First-principles data

Formula  Space group  Theory  Average plasma frequency ωp [eV]
Ba3Ru2O7  I4/mmm  r2SCAN, from the Fermi surface  2.73